Simulation summary

LDA run on PdPt2TeS5 in Cm, no. 8 finished: density of states within about 0.4 eV of the Fermi level = 0.264 states/eV per atom